* AuCuSn2 (space group P-3m1), ε_[1-100] = -0.75%, uniaxial: GGA-PBE (remark: doubtful: the k-mesh, or the interpolation on it, may be too coarse) density of states within about 0.2 eV of the Fermi energy 0.341 states/eV per atom, Fermi velocity averaged over the Fermi surface 11.04 10⁵ m/s
* MoVS4, freestanding sheet: WC density of states within about 0.2 eV of the Fermi energy 0.529 states/eV per atom
* HfTaSe4 (space group C2/m): LDA density of states within about 0.2 eV of the Fermi energy 0.359 states/eV per atom
* Ti4CrN5 (space group R-3m), at 12 GPa: WC density of states within about 0.2 eV of the Fermi energy 0.420 states/eV per atom, DOS spin polarization near EF -0.93 %, largest local spin magnetic moment μ_spin 1.829 μ_B